Simulation summary

| Crystal | Case | Functional | Remark | Hafnium 4f7/2 core-electron binding energy shift (ΔCEBE) from the same level in the substrate [eV] |
|---|---|---|---|---|
| amorphous HfO2 with 6.7 OH per nm² | surface Hf atom (bonded to 6 O, and to N of the adsorbate; 3.1 Å below the adsorbate-free surface's top heavy atom; one of 2 alike) beside intact adsorbed NH, coverage 0.84 per nm² | PBEsol ΔSCF on r2SCAN+rVV10 geometries | its lab check passed, but had no case like this; one small patch, and a learned potential made the glass; a bond of the surface opens; less sure for a transition metal in a compound | 0.03 |